When F on O's site next to F on O's site in alpha-quartz SiO2 [P3221] (charge +1, spin 1/2, about C1 symmetry, nucleus: O with 2 Si at 1.60 to 1.63 Å, 1.6 Å from the atom with the most spin) is calculated with DFT-HSE06 (remark: this charge is never the stable one), the isotropic hyperfine parameter a for ¹⁷O is -48.1 MHz, the uniaxial hyperfine constant b of the oxygen-17 nucleus (A∥ = a + 2b) is -4.98 MHz, the electric quadrupole interaction constant eQV_zz/h of O-17 is -5.87 MHz, the quadrupolar asymmetry parameter ηQ is 0.16, the N↑ − N↓ in the atom's Voronoi cell is 0.032 electrons and the spin-up minus spin-down s occupation in the atom's PAW sphere is 0.005 electrons.